Q: What does r2SCAN+rVV10 give for the (10$\bar{1}$2) SrAs surface [P$\bar{6}$2m]?
A: The specific surface energy is 0.9 J m-2.

Task: estimate the r2SCAN, at 300 K with vibrations result for Al$_3$O$_3$N [P6$_3$/m].
Answer: phonon-corrected volume V at 300 K from the r2SCAN meta-GGA 11.74 A^3/atom

Task: estimate the r2SCAN+rVV10 result for the (100) HgTe$_2$ surface [Pa$\bar{3}$].
Answer: specific surface energy 0.2 J m-2

Task: estimate the r2SCAN+rVV10 result for LuAgMg2S4 [Cmmm].
Answer: net magnetization 0.0 μB per atom

Task: estimate the r2SCAN+rVV10 result for Cs2OTe2 [Cc].
Answer: D$_{calc}$ 4.67 g/cm^3 and E$_{coh}$ per atom 2.98 eV atom⁻¹

Q: What does r2SCAN+rVV10 give for BaMo$_3$Te$_3$ [P6$_3$/m]?
A: The a-axis plasma energy ħω_p is 0.79 eV, the ω$_p$,b is 0.79 eV, the unscreened plasma frequency along c is 4.04 eV, the largest principal plasma frequency is 4.04 eV and the plasma frequency anisotropy ω$_p$,max/ω$_p$,mid is 5.1.

Task: estimate the r2SCAN result for BiCdO$_3$ [R3].
Answer: compression modulus 116 GPa

Q: What does HSE06 give for orthorhombic MgGeN$_2$ (temperature: 300)?
A: The lattice part of the thermal conductivity parallel to c at 300 K (Boltzmann transport theory, HSE06 hybrid DFT) is 71.05 W/mK.